Calculated properties

- Fe$_{2}$PdB$_{2}$ (space group P4/mbm): LDA magnetic moment 0.7 μB per atom
- Cr4AlGeC2 (space group P-6m2), (11-20) surface, 4.3 Å film: HSE06 magnetic moment 1.4 μB per atom
- RhNiCu2 (space group I-4m2), (100) surface, 3.6 Å film: HSE06 magnetic moment 0.4 μB per atom
- FeCd$_{6}$ (space group Cmcm): LAK magnetic moment 0.4 μB per atom
- Cs$_{4}$RhO$_{4}$ (space group I4/m), (100) face, film 4.3 angstroms in thickness: WC (remark: not the ground state) magnetic moment 0.3 μB per atom
- CrGeO$_{4}$ (space group I4$_{1}$md), (110) face, film 6.6 angstroms in thickness: r2SCAN magnetic moment 0.3 μB per atom
- Mn$_{2}$YGeSi(100) slab (space group I4mm), 7.7 Å thick layer: HSE06 magnetic moment 1.4 μB per atom
- hexagonal cesium trichlorovanadate(II) (space group P6$_{3}$/mmc), (11$\bar{2}$0) face, film 14.4 angstroms in thickness: r2SCAN (remark: not the ground state) magnetic moment 0.6 μB per atom
- CrRh$_{2}$Te$_{4}$ (space group C2/m), (001) face, film 17.8 angstroms in thickness: PBEsol magnetic moment 0.4 μB per atom
- NiCu4, (110) film, about 8 Å thick ({210} on the underlying cubic axes), with Co for the outermost Cu: HSE06 magnetic moment 0.6 μB per atom
- Ti$_{4}$Cu$_{5}$Ag (space group Cmmm): HISS magnetic moment 0.4 μB per atom
- UCuSb2 (space group P4/nmm): PBEsol+SOC magnetic moment 0.5 μB per atom
- TiV3O8 (space group C222): PBEsol magnetic moment 0.2 μB per atom
- RuIr2Co (space group I4/mmm), (100) surface, 3.7 Å film: HSE06 magnetic moment 1.1 μB per atom
- ordered Hf$_{0.5}$Ti$_{0.5}$Br$_{2.5}$I$_{0.5}$ (space group Cm): rVV10 magnetic moment 0.1 μB per atom
- Ti3VIn2 (space group Amm2): rSCAN (remark: doubtful) magnetic moment 0.0 μB per atom